Simulation summary

AM05 predicts that Ru3CuGa4 in R-3m (at a pressure of 12 GPa) has a density of states within about 0.2 eV of the Fermi level of 0.254 states/eV per atom.
HSE06+D3(BJ) predicts that C2H8N4O3 in P21/c (at a pressure of 0.5 GPa) has a mean electron mass of 3.05 electron masses.
PBEsol gives Sb2AsTe in R-3m (remark: doubtful) a density of states within about 0.2 eV of the Fermi level of 0.589 states/eV per atom and a mean Fermi velocity of 10.29 10⁵ m/s.
MS2 predicts that La2ScAlO6 in R-3 (remark: doubtful: it includes the strain energy of another functional's geometry) has an energy of formation of -3.63 eV per atom.
r2SCAN gives In3Ga3PSb5 in Pm (+0.8% uniaxial strain along [001]) a longest distance from Ga to its first shell of neighbours of 2.696 Å and a mean transverse strain of -0.163 %.
LDA gives NaMgBiI6 in P312 (remark: doubtful) a mean electron mass of 0.79 electron masses.
DD-r²SCANH predicts that CaZrSeO6 in P312 has a calculated band gap of 4.81 eV.
PBEsol gives AlSc6InN8 in C2/m a hole mass (harmonic mean over directions) of 0.355 m_e.
In experiments on Ta2O5 (phase not stated), the refractive index is 2.24 (single crystal, at 514.5 nm). HSE06 predicts that Ta2O5 in C2/m has an onset of strong absorption (10 per μm) of 5.222 eV, a reflectance at 589 nm of 8.608 %, a refractive index at 589 nm of 1.830, an extinction coefficient at 589 nm of 0.000 and a refractive index at 193 nm of 2.079.
MACE-MPA-0 (machine-learned potential) gives NiAgPd2Sn2 in P3m1 an elastic constant C44 of 17.99 GPa, a Poisson's ratio (Hill average) of 0.389, a longitudinal speed of sound in a polycrystal of 3.675 km/s, a transverse speed of sound in a polycrystal of 1.568 km/s and an elastic Debye temperature of 205.1 K.
r2SCAN gives H8Co3P2O12 in P21/c a volume of 8.6 Å³ per atom.
Stillinger-Weber (force field) predicts that Cd2ZnS2Se in P3m1 (at a pressure of 6 GPa) has a lowest optical phonon at the zone centre (negative if imaginary) of 75.01 cm⁻¹.
r2SCAN predicts that Ti7P3 in P63mc (on the lattice of Sc7P3) has a density of states within about 0.4 eV of the Fermi level of 1.196 states/eV per atom.
PBEsol+DMFT gives CrHfCN in Fdd2 a calculated band gap of 0.00 eV.
HSE06 predicts that SrAg2SeTe in P3m1 (+3% biaxial strain parallel to (10-10)) has a calculated band gap of 1.01 eV.
r2SCAN predicts that SrTiO3 in Amm2 (remark: doubtful) has a hole mass (harmonic mean over directions) of 1.153 m_e.